DFT results

Crystal  System  Functional  Mean Ga-O bond length [Å]  Mean Ga-S bond length [Å]  Shortest intermolecular O-H contact [Å]  Shortest intermolecular H-H contact [Å]  Shortest intermolecular C-H contact [Å]  Shortest intermolecular Ga-C contact [Å]
solid Ga(C7H14NOS)3 (C7H14NOS has SMILES CC(C)N(C(=O)[S-])C(C)C)  molecular crystal, space group P-1, 2 formula units per primitive cell, hypothetical packing copied from the In analogue  rev-vdW-DF2  2.287  2.344  2.30  2.18  2.78  4.04